{"formula": "solid Cu(C13H25N2)(C8H18Si2) (C13H25N2 has SMILES CC(=CC(C)=NCC(C)C)[N-]CC(C)C, C8H18Si2 has SMILES C[Si](C)(C)C#C[Si](C)(C)C)", "case": "P1̄ phase, molecular solid, 2 formula units in each primitive cell", "xc": "r2SCAN+rVV10//rev-vdW-DF2", "remark": "the same calculation in rev-vdW-DF2 missed its lab check on differences between like compounds; melting and decomposition are ignored; a very soft mode may overstate the entropy and pressure", "decimal logarithm of the saturated vapour pressure in Pa at 25 °C": -5.6, "decimal logarithm of the saturated vapour pressure in Pa at 100 °C": -0.7, "decimal logarithm of the saturated vapour pressure in Pa at 150 °C": 1.7, "decimal logarithm of the saturated vapour pressure in Pa at 200 °C": 3.5, "sublimation point at 1 Torr [K]": 434}
{"formula": "solid In2(tmeda)(Me)6", "case": "molecular solid, space group: P21/c, formula units per primitive cell: 2, packing: hypothetical, from the Ga analog", "xc": "r2SCAN-D4//rev-vdW-DF2", "remark": "the same calculation in rev-vdW-DF2 missed its lab check on differences between like compounds; melting and decomposition are ignored; this method overstates metal-organics' vapor pressures, on average over tenfold; the real compound may be bridged, and far less volatile; a very soft mode may overstate the entropy and pressure", "decimal logarithm of the saturated vapour pressure in Pa at 25 °C": 0.5, "decimal logarithm of the saturated vapour pressure in Pa at 75 °C": 3.1, "decimal logarithm of the saturated vapour pressure in Pa at 125 °C": 5.1, "sublimation point at 1 Torr [K]": 327}
{"formula": "solid In(C7H14NOS)3 (C7H14NOS has SMILES CC(C)N(C(=O)[S-])C(C)C)", "case": "P1̄ phase, molecular solid, 2 formula units in each primitive cell", "xc": "r2SCAN-D4//rev-vdW-DF2", "remark": "the same calculation in rev-vdW-DF2 missed its lab check on differences between like compounds; melting and decomposition are ignored; this method overstates metal-organics' vapor pressures, on average over tenfold; a very soft mode may overstate the entropy and pressure", "decimal logarithm of the saturated vapour pressure in Pa at 25 °C": -7.2, "decimal logarithm of the saturated vapour pressure in Pa at 200 °C": 3.4, "decimal logarithm of the saturated vapour pressure in Pa at 250 °C": 5.1, "decimal logarithm of the saturated vapour pressure in Pa at 300 °C": 6.5, "sublimation point at 1 Torr [K]": 442}
{"formula": "solid Cu2(iPr-amd)2", "case": "molecular crystal, space group C2/c, 4 formula units per primitive cell", "xc": "r2SCAN+rVV10//rev-vdW-DF2", "remark": "the same calculation in rev-vdW-DF2 missed its lab check on differences between like compounds; melting and decomposition are ignored; a very soft mode may overstate the entropy and pressure", "decimal logarithm of the saturated vapour pressure in Pa at 25 °C": -7.9, "decimal logarithm of the saturated vapour pressure in Pa at 150 °C": -0.3, "decimal logarithm of the saturated vapour pressure in Pa at 200 °C": 1.6, "decimal logarithm of the saturated vapour pressure in Pa at 250 °C": 3.1, "sublimation point at 1 Torr [K]": 490}
{"formula": "solid Ga(iPr-amd)3", "case": "molecular crystal, space group R3, 1 formula unit per primitive cell, hypothetical packing copied from the In analogue, an ordered model of a disordered crystal", "xc": "r2SCAN-D4//rev-vdW-DF2", "remark": "the same calculation in rev-vdW-DF2 missed its lab check on differences between like compounds; melting and decomposition are ignored; this method overstates metal-organics' vapor pressures, on average over tenfold", "decimal logarithm of the saturated vapour pressure in Pa at 25 °C": -2.8, "decimal logarithm of the saturated vapour pressure in Pa at 125 °C": 2.6, "decimal logarithm of the saturated vapour pressure in Pa at 175 °C": 4.4, "decimal logarithm of the saturated vapour pressure in Pa at 225 °C": 5.8, "sublimation point at 1 Torr [K]": 387}
{"formula": "solid C8H18Br4Si2 (SMILES CC(C)(C)[Si](Br)(Br)[Si](Br)(Br)C(C)(C)C)", "case": "molecular crystal in the P1̄ structure, primitive cell of 1 formula unit", "xc": "rev-vdW-DF2", "remark": "this method missed its lab check on differences between like compounds; melting and decomposition are ignored; a very soft mode may overstate the entropy and pressure; this functional's sublimation energies depend on the pseudopotentials", "decimal logarithm of the saturated vapour pressure in Pa at 25 °C": -2.5, "decimal logarithm of the saturated vapour pressure in Pa at 75 °C": 0.1, "decimal logarithm of the saturated vapour pressure in Pa at 125 °C": 2.1, "decimal logarithm of the saturated vapour pressure in Pa at 175 °C": 3.6, "sublimation point at 1 Torr [K]": 399}
{"formula": "solid W(C5H5)(CF3)(CO)3 (CF3 has SMILES F[C-](F)F)", "case": "molecular crystal, space group P1, 1 formula unit per primitive cell, hypothetical packing copied from the Mo analogue", "xc": "r2SCAN-D4//rev-vdW-DF2", "remark": "the same calculation in rev-vdW-DF2 missed its lab check on differences between like compounds; melting and decomposition are ignored; this method overstates metal-organics' vapor pressures, on average over tenfold", "decimal logarithm of the saturated vapour pressure in Pa at 25 °C": 0.0, "decimal logarithm of the saturated vapour pressure in Pa at 50 °C": 1.2, "decimal logarithm of the saturated vapour pressure in Pa at 100 °C": 3.1, "decimal logarithm of the saturated vapour pressure in Pa at 150 °C": 4.6, "sublimation point at 1 Torr [K]": 346}
{"formula": "Si₂I₆ crystal", "case": "molecular solid, orthorhombic Pnma, 4 formula units per unit cell", "xc": "r2SCAN-D4//rev-vdW-DF2", "remark": "the same calculation in rev-vdW-DF2 missed its lab check on differences between like compounds; melting and decomposition are ignored", "decimal logarithm of the saturated vapour pressure in Pa at 25 °C": 0.0, "decimal logarithm of the saturated vapour pressure in Pa at 150 °C": 4.4, "decimal logarithm of the saturated vapour pressure in Pa at 200 °C": 5.5, "decimal logarithm of the saturated vapour pressure in Pa at 250 °C": 6.4, "sublimation point at 1 Torr [K]": 347}